Calculated properties

According to DFT-r2SCAN, TlZn2RhSe4 [R-3m] has a heat of formation of -0.6 eV per atom.
According to DFT-r2SCAN, cubic FeNiSb₆ [#201] has a volumetric mass density of 7.46 g/cm3, a ΔE vs. competing phases of -10 meV atom⁻¹, a cohesive energy (E_coh) of 3.16 eV per atom and a total DOS at the Fermi energy of 0.00 per eV per atom. Experimentally, Fe0.5Ni0.5Sb3 (alloy, CoAs3 type, Im-3) has a density of 7.411 g/cm³ (powder, directly measured, not X-ray density).
According to DFT-r2SCAN, the trigonal B₈N₈O₆Ti₃(0001) surface [#147] has a surface formation energy of 0.1 J m-2.
According to DFT-r2SCAN, monoclinic Cu₆O₈Pt [#12] has an incompressibility of 63 GPa.
According to r²SCAN+rVV10, the (1-10) surface of TlAgMg3Te5 [P1] has a surface formation energy of 0.4 J m-2.
At the DFT-r2SCAN level, the rhombohedral Cu₂₇Mn₄Ta(0001) surface [#160] shows a surface formation energy of 1.5 J m-2.
According to DFT-r2SCAN, the trigonal Bi₃Cu₄Y₅(011̄3) surface [#164] has a surface formation energy of 0.8 J m-2.
At the rev-vdW-DF2 level, orthorhombic Bi₃Rh [#62] shows a volumetric mass density of 11.10 g/cm3, a ΔE vs. competing phases of 13 meV atom⁻¹ and a total DOS at the Fermi energy of 0.57 per eV per atom. In the lab, it shows a density of 11.34 g/cm³ (powder, 293 K, annealed at 250 C, immersion in CCl4).
At the DFT-PBEsol level, the (10-10) surface of SrPtSn [P-62m] shows a WF of 2.6 eV.
According to DFT-HSE06, monoclinic Ca₉O₁₂Sc₂ [#12] has a net magnetic moment μ of 0.0 μ_B/atom.
At the DFT-r2SCAN level, tetragonal O₄₀Si₈SnSr₂₃ [#75] shows a volumetric mass density of 4.77 g/cm3, a ΔE vs. competing phases of 35 meV atom⁻¹ and a cohesive energy (E_coh) of 5.87 eV per atom.
According to DFT-r2SCAN, the monoclinic O₅W₂(1 0 0) surface [#15] has a WF of 5.8 eV.
At the DFT-r2SCAN level, trigonal Ni₂Pt₇ [#162] shows a net magnetic moment μ of 0.0 μ_B/atom.
At the DD-r²SCANH with spin-orbit coupling level, orthorhombic Cl₂Cs₂K₂PdTe₂ [#55] shows a computed band gap Eg of 1.8 eV.
At the DFT-HSE06 level, Y7As3Se6 [C2/m] shows a computed minimum vertical gap between the valence and conduction bands of 1.05 eV and a computed band gap in the presence of spin-orbit coupling of 0.39 eV.
At the B3LYP level, hexagonal C₂₇Ca₂₇Se₈Sn [#187] shows a computed band gap Eg of 1.1 eV.
According to DFT-r2SCAN, orthorhombic La₂Si [#62] has a net magnetic moment μ of 0.6 μ_B/atom.
According to DFT-HSE06, orthorhombic Br₂I₂MgNa₂ [#65] has a computed band gap Eg of 4.8 eV.
According to DFT-HSE06, monoclinic CuMo₂NbSe₆ [#6] has a computed band gap Eg of 0.9 eV.
At the r²SCANh level, monoclinic Ag₇N₁₆P₈Rh [#3] shows a computed band gap Eg of 2.4 eV.
At the r²SCAN+U level, LuV2O6 [P-1] shows a maximum on-site magnetic moment of 0.70 μ_B and a volume magnetization μ0M of 0.00 T.
According to r²SCAN+rVV10, orthorhombic Al₂Te₄V [#65] has an atomic volume of 29 Å3/atom.
At the DFT-r2SCAN level, cubic O₈TiZr₃ [#206] shows a volumetric mass density of 5.68 g/cm3 and a cohesive energy (E_coh) of 7.25 eV per atom.
At the DFT-r2SCAN level, hexagonal Ba₃H [#182] shows a net magnetic moment μ of 0.2 μ_B/atom.
At the DFT-HSE06 level, monoclinic NbO₆Re [#4] shows a computed minimum vertical gap between the valence and conduction bands of 2.99 eV and a computed band gap in the presence of spin-orbit coupling of 2.70 eV.
At the DFT-HSE06 level, chalcopyrite MgN₂Si [#122] shows a computed band gap Eg of 4.7 eV. In experiments on MgN2Si (Pna21), the band gap is 5.6 eV (X-ray emission and absorption).
According to DFT-r2SCAN, the orthorhombic K₂O₇ThTi₂(1 0 0) surface [#36] has an E_vac − E_VBM of 3.9 eV.
According to DFT-r2SCAN, Na3Ca2NbO6 [Fddd] has a heat of formation of -2.7 eV per atom.
According to DFT-r2SCAN, hexagonal N₂NiW [#194] has a shear elastic modulus of 163 GPa and an elastic modulus (E) of 413 GPa.
According to DFT-HSE06, monoclinic Be₆Ge₃N₂₀Si₇Zn₄ [#6] (carriers: electrons) has a me* (HSE06, lightest direction) of 0.38 m_e, a HSE06 conduction-band effective mass in the heavy-mass direction of 0.65 m_e, an n-type DOS effective mass md* at the HSE06 level of 0.42 m_e, an assured electron DOS mass mde calculated with the HSE06 hybrid functional of 0.42 m_e, an electron Fermi-surface complexity factor calculated with the HSE06 hybrid functional of 0.9 and an assured n-type complexity factor calculated with the HSE06 hybrid functional of 0.9.
At the DFT-r2SCAN level, the (111) surface of Lu2Sn2O7 [Fd-3m] (remark: may be polar) shows a surface formation energy of 1.6 J m-2.
According to r²SCAN+rVV10, cubic OsSSe [#198] has a shear elastic modulus of 134 GPa and an elastic modulus (E) of 328 GPa.